Calculated properties

Task: estimate the perturbation theory (r2SCAN) result for sulvanite-type Cu3TaSe4 (temperature: 900, bands: hse06, carriers: electrons, doping: 19).
Answer: electronic relative permittivity εel provided to AMSET 6.6

Q: What does DFT (r2SCAN) give for FeCo4Si in P3m1?
A: The atomic volume is 11.0 A^3/atom.

Q: What does DFT (r2SCAN) give for TaSiN3 in C2/m?
A: The enthalpy of formation is -1.13 eV atom⁻¹.

Task: estimate the DFT (r2SCAN) result for the (110) surface of NbCoPb in F-43m (no spin).
Answer: surface energy σ 1.95 J/m2

Task: estimate the DFT (r2SCAN) result for In6ReO12 in R-3.
Answer: atomic volume 12.3 A^3/atom

Task: estimate the DFT (r2SCAN) result for Mo4Ga3Al17 in R32.
Answer: mass density 4.79 g cm⁻³, E_hull (compound itself excluded from the hull) 20 meV/atom, atomization energy per atom 4.07 eV atom⁻¹ and D(EF) 0.23 per eV per atom

Task: estimate the DFT (r2SCAN) result for HgAs2 in I4122.
Answer: magnetization M 0.00 Bohr magnetons per atom

Q: What does DFT (r2SCAN) give for DyNiCuSi2 in P4/nmm?
A: The Drude plasma frequency calculated with r2SCAN is 4.89 eV, the r2SCAN resistivity of a square wire of width 8 nm at 300 K is 22.3 μΩ-cm, the phonon-limited resistivity at 77 K from the Ziman formula (r2SCAN) is 2.03 μΩ-cm, the Drude mean free time of electrons at 300 K from the r2SCAN functional is 14.0 fs, the phonon-limited (1/ρ)(dρ/dT) at T = 300 K from r2SCAN is 0.381 % per K and the maximum-to-minimum directional resistivity ratio from the r²SCAN functional is 1.70.